Within r2SCAN+D3(BJ), orthorhombic magnesium zinc oxide MgZn₃O₄ (Amm2) (remark: doubtful: it includes the strain energy of another functional's geometry) is found to have a formation energy from the elements of -1.96 eV per atom. Within DFT-LDA, cubic LiLuNiSn intermetallic (F-43m) is found to have a formation energy from the elements of -0.66 eV per atom.